First-principles data

Calculations on one Kr atom in GeSe2 (amorphous) (at one cell's lowest site, centred 3.34 Å from the nearest atom of the undisturbed glass, closest contact Kr to Se 3.67 Å) with r2SCAN on r2SCAN+rVV10 geometries (remark: not checked against measurements; a learned potential made the glass) yield a dissolution energy (referenced to the free gas, negative if favorable) of 0.07 eV.

Calculations on Nb on Rh's site in RhAl (space group Pm-3m) with RPBE on r2SCAN geometries (remark: not checked against measurements) yield a dissolution energy of Nb with elemental bulk Nb and Rh as reference states of 2.76 eV.

With PBEsol on rescaled r2SCAN geometries, we obtain for Cl bound to the Al vacancy in Ni2Al3 (space group P-3m1) (the lowest of the inequivalent Al sites, Cl next to 3 Al and 1 Ni, host Ni displaced off the lattice sites, including the vacancy's formation, Cl taken from HCl with release of H2, removed Al referred to the pure element) (remark: not checked against measurements) an E_sol (no ZPE) of 3.33 eV and an E_sol incl. r2SCAN ZPE of 3.32 eV.

With optB86b-vdW on r2SCAN geometries, we obtain for the antimony interstitial in Mo3Si (space group Pm-3n) (remark: not checked against measurements; it pushes an atom of Si off its site) a solution energy of Sb relative to bulk Sb of 7.43 eV.

Calculations on one H2O molecule in GeSe (amorphous) (at one cell's lowest site, centred 2.63 Å from the nearest atom of the undisturbed glass, closest contact H to Se 2.17 Å) with r2SCAN on r2SCAN+rVV10 geometries (remark: not checked against measurements; a learned potential made the glass) yield a dissolution energy (referenced to the free gas, negative if favorable) of -0.28 eV.

Calculations on one Ar atom in Zr2Al2O7 (amorphous) (at one cell's lowest site, centred 1.25 Å from the nearest atom of the undisturbed glass, closest contact Ar to Al 2.37 Å) with r2SCAN on r2SCAN+rVV10 geometries (remark: not checked against measurements; a learned potential made the glass; bonds of the glass change) yield a dissolution energy (referenced to the free gas, negative if favorable) of 3.14 eV.

With optB86b-vdW on r2SCAN geometries, we obtain for Zr on Al's site in Mo3Al (space group Pm-3n) (remark: not checked against measurements) a dissolution energy of Zr with elemental bulk Zr and Al as reference states of 1.87 eV.

With RPBE on r2SCAN geometries, we obtain for a substitutional iridium impurity at the nitrogen site in TiN (space group Fm-3m) (remark: not checked against measurements) a heat of solution of iridium (references: bulk Ir, N2) of 6.83 eV.

With r2SCAN, we obtain for interstitial In in TaN (space group P-62m) (remark: not checked against measurements; may not be converged with the cell's size; it pushes an atom of N off its site) a solution energy of In relative to bulk In of 12.03 eV.

Calculations on interstitial Sb in amorphous NbN (relaxed from the largest voids, mean over sites) with r2SCAN (remark: not checked against measurements; a learned potential made the glass; an estimate, as the glass settled further at some sites; the glass settled further at some sites) yield a solution energy referenced to bulk Sb of 1.68 eV.

Calculations on a lithium substitutional in Zr (space group P63/mmc) with PBEsol on r2SCAN geometries (remark: not checked against measurements) yield a solution energy of Li relative to bulk Li of 0.68 eV.

With PBEsol on rescaled RPBE geometries, we obtain for the phosphorus interstitial in Co (space group Fm-3m) (ferromagnetic, most stable site, P taken from PH3 with release of H2) (remark: not checked against measurements) an E_sol (no ZPE) of 1.19 eV and a solution energy including RPBE zero-point energy of 1.03 eV.

Calculations on a substitutional yttrium impurity at the aluminum site in Ru2Al3 (space group I4/mmm) (the lowest of the inequivalent sites, rich limits set by the pure elements or spontaneous vacancies, ignoring other compounds) with optB86b-vdW on r2SCAN geometries (remark: not checked against measurements) yield a defect formation energy of dissolved Y, Ru-rich chemical potentials, bulk Y reference of 0.11 eV and a defect formation energy of dissolved Y, Al-rich chemical potentials, bulk Y reference of 1.23 eV.

With r2SCAN, we obtain for He bound to the Co vacancy in CoSi2 (space group Fm-3m) (He next to 8 Si and 5 Co, including the vacancy's formation, He taken from He gas, removed Co referred to the pure element) (remark: not checked against measurements; a site further from the vacancy may bind it more) an E_sol (no ZPE) of 4.18 eV and a ZPE-corrected solution energy of 4.31 eV.

With r2SCAN, we obtain for a substitutional hafnium impurity at the titanium site in TiB2 (space group P6/mmm) (rich limits set by the pure elements or spontaneous vacancies, ignoring other compounds) (remark: not checked against measurements; may not be converged with the cell's size) a defect formation energy of dissolved Hf, Ti-rich chemical potentials, bulk Hf reference of 0.49 eV and a defect formation energy of dissolved Hf, B-rich chemical potentials, bulk Hf reference of -2.87 eV.

With HSE06 on r2SCAN geometries, we obtain for an extra Sn atom in OSG (SiCOH) with a methyl group on every Si (charge +2, Fermi level at mid-gap, mean over cells' lowest sites) (remark: not checked against measurements; the glass is a bond-switching model) a solution energy referenced to the isolated Sn atom of 0.90 eV.

With optB86b-vdW on r2SCAN geometries, we obtain for Li on Mo's site in Mo2C (space group Pbcn) (rich limits set by the pure elements or spontaneous vacancies, ignoring other compounds) (remark: not checked against measurements) a defect formation energy of dissolved Li, Mo-rich chemical potentials, bulk Li reference of 0.80 eV and a defect formation energy of dissolved Li, C-rich chemical potentials, bulk Li reference of 0.52 eV.

With r2SCAN, we obtain for a substitutional indium impurity at the zirconium site in ZrC (space group Fm-3m) (rich limits set by the pure elements or spontaneous vacancies, ignoring other compounds) (remark: not checked against measurements) a defect formation energy of dissolved In, Zr-rich chemical potentials, bulk In reference of 4.99 eV and a defect formation energy of dissolved In, C-rich chemical potentials, bulk In reference of 3.84 eV.

Calculations on S bound to the N vacancy in MoN (space group Pnma) (S next to 6 Mo and 6 N, including the vacancy's formation, S taken from H2S with release of H2, removed N referred to the pure element) with r2SCAN (remark: not checked against measurements; the defect's cell may have distorted, which slightly raises its energy) yield an E_sol (no ZPE) of 2.05 eV and a ZPE-corrected solution energy of 2.00 eV.

Calculations on Ar bound to the O vacancy in IrO2 (space group P42/mnm) (Ar next to 3 Ir and 6 O, including the vacancy's formation, Ar taken from Ar gas, removed O referred to the pure element) with r2SCAN+rVV10 on rescaled r2SCAN geometries (remark: not checked against measurements) yield an E_sol (no ZPE) of 8.44 eV and an E_sol incl. r2SCAN ZPE of 8.49 eV.

With RPBE on r2SCAN geometries, we obtain for Hf on Si's site in WSi2 (space group I4/mmm) (remark: not checked against measurements; may not be converged with the cell's size) a dissolution energy of Hf with elemental bulk Hf and Si as reference states of 1.93 eV.

Calculations on an extra Bi atom in amorphous MoN (relaxed from the largest voids, mean over sites) with PBEsol on r2SCAN geometries (remark: not checked against measurements; a learned potential made the glass; the glass settled further at some sites) yield a solution energy referenced to bulk Bi of 1.68 eV.

Calculations on an extra Ru atom in amorphous TiSi2O6 (charge 0, mean over cells' lowest sites) with DD-PBE0 on r2SCAN geometries (remark: not checked against measurements; a learned potential made the glass) yield a solution energy referenced to the isolated Ru atom of -1.76 eV.

With r2SCAN, we obtain for an extra V atom in amorphous Cu50Ta50 (relaxed from the largest voids, mean over sites) (remark: not checked against measurements; a learned potential made the glass) a solution energy referenced to bulk V of 0.77 eV and a saddle-point energy of the lowest-barrier hop relative to bulk V of 1.77 eV.

With HSE06 on r2SCAN geometries, we obtain for interstitial Ni in amorphous Al2SiO5 (charge +2, Fermi level at mid-gap, mean over cells' lowest sites) (remark: not checked against measurements; a learned potential made the glass) a solution energy referenced to the isolated Ni atom of -2.85 eV.

With r2SCAN on r2SCAN+rVV10 geometries, we obtain for one triplet O2 molecule in MgAl2O4 (amorphous) (at one cell's lowest site, centred 2.47 Å from the nearest atom of the undisturbed glass, closest contact O to Al 2.32 Å) (remark: not checked against measurements; a learned potential made the glass; the search can miss sites where the gas takes an electron or reacts; the gas is partly an ion, which semilocal DFT favours) a dissolution energy (referenced to the free gas, negative if favorable) of 1.49 eV.

Calculations on Sn on Ti's site in TiSi2 (space group Cmcm) (rich limits set by the pure elements or spontaneous vacancies, ignoring other compounds) with optB86b-vdW on r2SCAN geometries (remark: not checked against measurements) yield a defect formation energy of dissolved Sn, Ti-rich chemical potentials, bulk Sn reference of 5.96 eV and a defect formation energy of dissolved Sn, Si-rich chemical potentials, bulk Sn reference of 4.26 eV.

Calculations on amorphous SiOCN with 11% H and one added Zn atom (charge +2, Fermi level at mid-gap, mean over cells' lowest sites) with HSE06 on r2SCAN geometries (remark: not checked against measurements; the glass is a bond-switching model) yield a solution energy referenced to the isolated Zn atom of 1.63 eV.

Calculations on an extra Ge atom in amorphous Ta3N5 (charge +2, Fermi level at mid-gap, mean over cells' lowest sites) with r2SCAN (remark: not checked against measurements; a learned potential made the glass; charge or spin leaves the guest in some cells) yield a solution energy referenced to bulk Ge of -0.66 eV and a solution energy referenced to the isolated Ge atom of -4.53 eV.

With r2SCAN, we obtain for a substitutional palladium impurity at the platinum site in PtAl2 (space group Fm-3m) (remark: not checked against measurements) a dissolution energy of Pd with elemental bulk Pd and Pt as reference states of 1.00 eV.

Calculations on one Kr atom in amorphous La2Si2O7 (at one cell's lowest site, centred 2.86 Å from the nearest atom of the undisturbed glass, closest contact Kr to O 3.01 Å) with r2SCAN on r2SCAN+rVV10 geometries (remark: not checked against measurements; a learned potential made the glass) yield a dissolution energy (referenced to the free gas, negative if favorable) of 0.33 eV.

Calculations on a substitutional yttrium impurity at the titanium site in Ti5Si3 (space group P63/mcm) (the lowest of the inequivalent sites) with r2SCAN (remark: not checked against measurements) yield a dissolution energy of Y with elemental bulk Y and Ti as reference states of 0.92 eV.